Computed values

Ce3GdMnRb7S12 [C2, #5], (10-2) face by r2SCAN+rVV10 -> ionization energy 4.10 eV
Ir2NaNi8Si2Sr6Zn3 [P2_1/m, #11] by r2SCAN+rVV10 -> volume 21.7 Å³ per atom
AgK2 [P6_3/mmc, #194] by r2SCAN+rVV10 -> volume 50.5 Å³ per atom
Pt15S16Tc [C2/m, #12] by HSE06 hybrid DFT -> theoretical band gap 0.70 eV